Calculated properties

SrMg6Si2 (space group P4/mmm) by r²SCAN => atomic volume 22.6 A^3/atom
CoAu₂O₅ (space group C2, #5) by r²SCAN => atomic volume 12.3 A^3/atom
Zr₅Ti₇O₂₄ (space group Pc, #7) by r²SCAN+rVV10 => atomic volume 10.6 A^3/atom
chalcopyrite copper aluminum telluride by r²SCANh => atomic volume 27.4 A^3/atom
huntite-type terbium gallium borate by r²SCAN => atomic volume 9.6 A^3/atom
Nb₂CAs MAX phase by r²SCAN => atomic volume 14.4 A^3/atom
terbium monobromide (space group R3̄m, #166) by r²SCAN+D4 => atomic volume 30.8 A^3/atom
ZnIn₂As₂Se (space group Imm2, #44) by r²SCAN => atomic volume 26.6 A^3/atom
Zn₅Te₄S (space group I4̄, #82) by r²SCAN+rVV10 => atomic volume 26.2 A^3/atom
LaMgPdSi₂ (space group P4/nmm, #129) by r²SCAN => atomic volume 20.1 A^3/atom
ZrNbAs (space group Pnma, #62) by r²SCAN => atomic volume 18.3 A^3/atom
ScPd₂Sn₂ (space group Pmmn, #59) by r²SCAN => atomic volume 20.3 A^3/atom